We ran r2SCAN on ordered Y3Sc0.5Ga0.5N4 in P2/m and found that its lattice parameter along the a axis is 5.908 Å, its b-axis length is 3.371 Å, its unit-cell edge length c is 11.11 Å, its density is 5.782 g/cm3, its average nearest-neighbor distance is 2.354 Å and its β angle of the conventional unit cell is 99.40 °.